Task: estimate the r²SCAN result for a neutral S vacancy (site 2 of 4) in ordered Hf0.75Zr0.25S2 [P-3m1] (36-atom cell) (remark: doubtful: the moment doesn't fit the electron count, so bands are partly filled on this k-mesh).
Answer: net spin moment of the cell 1.485 μB and largest spin moment on one atom 0.276 μB

Task: estimate the LDA result for a sheet of BiSb3Te6 [Cm] (2 layers).
Answer: electron affinity 4.62 eV

Task: estimate the r2SCAN+D3(BJ)-ATM result for HfO2 [Pca21].
Answer: energy of formation -3.82 eV/atom
Experiment gives HfO2 (phase not stated) a formation enthalpy of -271.5 kcal/mol (298 K).

Q: What does SevenNet-l3i5+D3(BJ) (machine-learned potential) give for the (10-10) face of ZnTe [P63mc] (12.4 Å film)?
A: The surface energy is 0.65 J/m2.
Measurements on ZnTe (F-43m) find a surface energy of 0.56 J/m² ((110) face, fracture energy, fracture experiments).

Task: estimate the r²SCAN result for Si substituting for Sn in chalcopyrite BeSnAs2 (1 in 8).
Answer: calculated widest gap near the Fermi level 1.020 eV and calculated gap between filled and empty levels 1.020 eV

Task: estimate the LDA result for a two-dimensional structure of ordered Hf0.5Zr0.5S2 [P2/m] (2 layers).
Answer: electron affinity 5.62 eV

Task: estimate the r²SCAN result for zinc-blende Si0.5Ge0.5 [F-43m].
Answer: elastic Debye temperature 475.2 K

Q: What does LAK give for a neutral Ge vacancy in rutile GeO2 [P42/mnm] (24-atom cell)?
A: The net spin moment of the cell is 4 μB and the largest spin moment on one atom is 0.528 μB.

Q: What does PBEsol give for a neutral Hf vacancy (site 1 of 3) in Hf5ZrC6 [C2/m] (24-atom cell, from the pure elements)?
A: The defect formation energy is 9.95 eV.

Task: estimate the SevenNet-0 (machine-learned potential) result for the (110) surface of TiVSi4 [F222] (4.1 Å film).
Answer: surface energy 1.55 J/m2

Task: estimate the rev-vdW-DF2 result for Cd2ZnS2Se [I-4m2] (remark: doubtful: it includes the strain energy of another functional's geometry).
Answer: energy of formation -0.72 eV/atom

Task: estimate the r²SCAN result for the (11-20) face of ZrTiInN [P-6m2] (4.8 Å film) (remark: doubtful: it includes the strain energy of another functional's geometry).
Answer: surface energy 1.69 J/m2

Q: What does PBE give for the (100) face of TiCuAl2 [Imm2] (8.2 Å film)?
A: The work function is 3.75 eV.

Task: estimate the MACE-MPA-0 (machine-learned potential) result for Sr2ZrRuO6 [P4/mmm].
Answer: volume 13.7 Å³/atom

Q: What does optB88-vdW give for ordered YAl0.5In2.5 [I4/mmm]?
A: The calculated band gap is 0.00 eV.

Q: What does PBEsol give for Fe substituting for Cr in NbMo2CrN4 [P-6m2] (1 in 4)?
A: The lattice constant a is 2.830 Å, the lattice constant c is 11.06 Å, the mean distance from the doped site to its 6 nearest neighbours is 2.103 Å and the change in volume per atom is 0.802 %.

Q: What does WC give for the (11-20) face of Ca2F3Cl [R3m] (5.9 Å film)?
A: The electron affinity is 0.81 eV.

Q: What does PBEsol give for the (100) face of LaRhSi3 [I4mm] (6.4 Å film) (remark: doubtful: the k-mesh, or the interpolation on it, may be too coarse)?
A: The density of states within about 0.2 eV of the Fermi level is 0.420 states/eV per atom.

Task: estimate the HSE06 result for MgGeP2 [I-42d] (remark: doubtful: the k-points may have missed a band edge, or a crossing of bands).
Answer: calculated band gap 2.19 eV
Experimentally, MgGeP2 (sphalerite, F-43m) has a band gap of 2.0 eV.

Task: estimate the MACE-MPA-0 (machine-learned potential) result for the (11-20) face of Al2AsBi [P3m1] (10.7 Å film).
Answer: surface energy 0.29 J/m2

Q: What does r²SCAN give for the (110) face of WMo2 [I4/mmm] (11.1 Å film)?
A: The mean distance to the nearest neighbour is 2.665 Å, the distance between the film's outermost nuclei is 8.778 Å and the shortest distance between two atoms is 2.633 Å.

Task: estimate the PBE result for the (11-20) face of Be3CdS2Te2 [R3m] (7.8 Å film).
Answer: electron affinity 3.52 eV

Task: estimate the PBEsol result for Sc3In2N5 [I4/mmm] (remark: without LO-TO splitting).
Answer: top optical phonon 622 cm-1

Q: What does PBEsol give for a neutral O vacancy in low cristobalite (SiO2) (24-atom cell)?
A: The calculated widest gap near the Fermi level is 5.487 eV and the calculated gap between filled and empty levels is 5.487 eV.
As measured, undoped SiO2 (phase not stated) has a band gap of 9.0 eV (300 K).